DFT results

When CaCrF5 (C2/c, no. 15) is calculated with MN15, the total magnetic moment per atom is 0.43 μ_B/atom. We ran hybrid DFT (HSE06) on the (110) MnRh5In4 surface (P4/mmm, no. 123) (t_film = 6.7 Å) and found that its total magnetic moment per atom is 0.51 μ_B/atom.